Calculated properties

## hydroxylated monoclinic ZrO2(-111), with 4.5 bridging OH per nm², surface Zr atom (bonded to 6 O, and to S of the adsorbate; 1.2 Å below the adsorbate-free surface's top heavy atom) beside reacted PhSH (split into C6H5S (on Zr) and H (on O)), coverage 0.75 per nm²
r²SCAN ΔSCF on r²SCAN+rVV10 geometries results
remark: its lab check passed, but had no case like this; other products may be lower; less sure for a transition metal in a compound
E_B(Zr 3d5/2) − E_B(substrate Zr 3d5/2): -0.02 eV
Zr 3d5/2 BE shift from the substrate line (initial-state part only): 0.10 eV
final-state contribution to the Zr 3d5/2 core-level shift relative to the substrate peak: -0.12 eV